{"formula": "reaction HI* → H* + I* on Ru(0001) precovered with 3.1 Me-amd per nm²", "case": "1.59 nm² cell, Me-amd: N,N'-dimethylacetamidinate", "xc": "optB88-vdW//rev-vdW-DF2", "remark": "the same calculation in rev-vdW-DF2 missed its lab check on clean surfaces' barriers; the clean surface's value is doubtful; the saddle is mainly another motion than the bond's breaking; it binds differently on the clean surface; the clean surface's cell may differ in width", "transition-state destabilization relative to the clean surface, both energies referenced to the gas (positive = less stable) [eV]": 0.81}
{"formula": "reaction Rh(CH2CHCHCH2)(Cp)* + O* → Rh(Cp)* + CH2CHCHCH2O* on Rh(211) precovered with 7.9 O per nm²", "case": "A = 1.78 nm²", "xc": "rev-vdW-DF2", "remark": "this method missed its lab check on clean surfaces' barriers; the layer rearranges into a higher form than its reference, and a lower one may exist; the clean surface's value is doubtful; the clean surface's cell may differ in width", "transition-state destabilization relative to the clean surface, both energies referenced to the gas (positive = less stable) [eV]": 3.14}
{"formula": "reaction Ir(C2H4)2(acac)* → Ir(C2H4)2* + acac* on Ir(111) precovered with 6.2 CH3 per nm²", "case": "1.61 nm² cell, acac: acetylacetonate", "xc": "optB88-vdW//rev-vdW-DF2", "remark": "the same calculation in rev-vdW-DF2 missed its lab check on clean surfaces' barriers; it binds differently on the clean surface", "transition-state destabilization relative to the clean surface, both energies referenced to the gas (positive = less stable) [eV]": 2.82}